Computed values

SrBaNI (P-3m1) was studied in TM, where its formation energy per atom equals -1.23 eV/atom. CoNiCuAl2 (P3m1) was studied in HSE06 hybrid DFT, where its formation energy per atom equals -0.13 eV/atom. CsRb2Na3P2 (R-3m) was studied in HSE06 hybrid DFT, where its formation energy per atom equals -0.25 eV/atom. Within DFT (PBEsol), Ga5AlP4Sb2 (Pmm2) is found to have a formation energy per atom of -0.28 eV/atom. α-lithium antimonide was studied in r2SCAN meta-GGA, where its formation energy per atom equals -0.74 eV/atom. Within DFT (PBEsol), Ba2GaO3Br (P4/nmm) is found to have a formation energy per atom of -2.42 eV/atom. Within OFR2, ScAuAg (I4mm) is found to have a formation energy per atom of -0.61 eV/atom. BaSrAl4O8 (P1) was studied in MS0, where its formation energy per atom equals -3.29 eV/atom. Within SevenNet-l3i5+D3(BJ) (machine-learned potential), Rb2H2S (C2/c) is found to have a formation energy per atom of -0.62 eV/atom. InGa4As4Sb (R3m) was studied in DFT-LDA, where its formation energy per atom equals -0.22 eV/atom. Sr2AlGa3S4Se4 (Pm) was studied in r2SCAN meta-GGA, where its formation energy per atom equals -1.38 eV/atom. Within r²SCAN+SOC, TiMo2AlN4 (P3m1) is found to have a formation energy per atom of -0.89 eV/atom.